Formula & Theory & Remark & Hopping diffusion barrier in the easiest direction [eV] \\
\hline
a single C adatom on Ir(110) & DFT-PBEsol & the same calculation in r2SCAN+rVV10 missed its lab check on barriers & 0.886 \\